When GaTaC2 [#186] is calculated with DFT (PBEsol) (remark: doubtful), the directionally averaged hole effective mass (harmonic mean) is 4.044 m_e.

We ran DFT (PBEsol) on CdHfSi2O7 [#5] and found that its directionally averaged hole effective mass (harmonic mean) is 2.132 m_e.

When KLi2BN2 [#139] is calculated with DFT (PBEsol), the directionally averaged hole effective mass (harmonic mean) is 1.210 m_e.

We ran DFT (PBEsol) on α-gallium sesquioxide (-2% [0001] uniaxial strain) and found that its directionally averaged hole effective mass (harmonic mean) is 1.469 m_e, its ΔE vs. the undeformed cell is 3.591 meV per atom and its uniaxial stress σ (positive in tension) is -5.625 GPa.

When rock-salt NaBr [Fm-3m] (at 6 GPa) is calculated with DFT (PBE), the directionally averaged hole effective mass (harmonic mean) is 0.829 m_e.

When demicheleite-(Br) (BiSBr) [Pnma] (+2.25% uniaxial strain along [010]) is calculated with DFT-LDA, the directionally averaged hole effective mass (harmonic mean) is 0.629 m_e, the ΔE vs. the undeformed cell is 1.878 meV per atom and the uniaxial stress σ (positive in tension) is 1.014 GPa.

We ran DFT (PBE) on ScAlIn2O6 [R3] (-4.5% uniaxial strain along [0001]) (remark: doubtful) and found that its directionally averaged hole effective mass (harmonic mean) is 3.095 m_e.

We ran DFT (PBEsol) on LiAgP2Se6 [#5] and found that its directionally averaged hole effective mass (harmonic mean) is 0.419 m_e.

When B6N5P [#8] (ε_biax = +2% in the (010) plane, all other strains zero) is calculated with r2SCAN+D3(BJ)-ATM, the directionally averaged hole effective mass (harmonic mean) is 0.314 m_e, the ΔE vs. the undeformed cell is 14.12 meV per atom and the mean biaxial stress (tension positive) is 15.90 GPa.

When Mo2Se3Te [P3m1] (+2.4% biaxial strain in the (0001) plane) is calculated with DFT (PBE), the directionally averaged hole effective mass (harmonic mean) is 0.961 m_e.

When InGaS2 [#160] is calculated with PBE+D3(BJ), the directionally averaged hole effective mass (harmonic mean) is 0.306 m_e, the isotropic shear modulus μ (Hill approximation) is 19.49 GPa, the aggregate Young's modulus Y (VRH) is 48.40 GPa, the c11 is 89.31 GPa and the c12 is 25.84 GPa.

We ran DFT (PBE) on BaSrHf2O6 [#123] ([001] axis strained by +2%, remaining dimensions unchanged) (remark: doubtful) and found that its directionally averaged hole effective mass (harmonic mean) is 1.253 m_e.

We ran GLLB-SC on Al3B5N8 [#8] (+2% [100] uniaxial strain) (remark: doubtful) and found that its directionally averaged hole effective mass (harmonic mean) is 0.728 m_e.

When CdZnSi2O6 [#146] is calculated with DFT (PBEsol) (remark: doubtful), the directionally averaged hole effective mass (harmonic mean) is 2.027 m_e.

We ran DFT (PBEsol) on LaAgHf2O6 [#123] (remark: doubtful) and found that its directionally averaged hole effective mass (harmonic mean) is 1.963 m_e.

When CdZnS2 [#46] (under biaxial strain of -4.5% in the (100) plane) is calculated with DFT (r2SCAN), the directionally averaged hole effective mass (harmonic mean) is 0.453 m_e, the ΔE vs. the undeformed cell is 31.66 meV per atom and the mean biaxial stress (tension positive) is -4.757 GPa.

We ran optB88-vdW on rock-salt magnesium monosulfide [#225] ([001], [110] shear strain component = +1.8%) and found that its directionally averaged hole effective mass (harmonic mean) is 0.538 m_e, its ΔE vs. the undeformed cell is 1.008 meV per atom and its shear stress σs is 1.024 GPa.

We ran DFT-LDA on In4Se3S [#156] (remark: doubtful: the gap is so narrow that the bands may be inverted) and found that its directionally averaged hole effective mass (harmonic mean) is 0.080 m_e.

We ran DFT (PBEsol) on SnC3O8 [#5] (remark: doubtful) and found that its directionally averaged hole effective mass (harmonic mean) is 3.522 m_e.

We ran DFT (PBE) on InGaO3 [#194] (under biaxial strain of -1.6% in the (0001) plane) and found that its directionally averaged hole effective mass (harmonic mean) is 1.637 m_e, its ΔE vs. the undeformed cell is 5.836 meV per atom and its mean biaxial stress (tension positive) is -4.941 GPa.

When ZrOS [P3m1] is calculated with vdW-DF, the directionally averaged hole effective mass (harmonic mean) is 0.527 m_e, the isotropic shear modulus μ (Hill approximation) is 26.98 GPa, the aggregate Young's modulus Y (VRH) is 68.14 GPa, the c11 is 215.6 GPa and the c12 is 59.96 GPa.

When rhombohedral barium metatitanate [#160] (+1.5% [0001] uniaxial strain) is calculated with PW91, the directionally averaged hole effective mass (harmonic mean) is 1.202 m_e.

We ran DFT (r2SCAN) on BaCaHf2O6 [#123] (remark: doubtful) and found that its directionally averaged hole effective mass (harmonic mean) is 1.311 m_e.

We ran DFT (PBEsol) on SnGe2SiO8 [#5] and found that its directionally averaged hole effective mass (harmonic mean) is 3.210 m_e.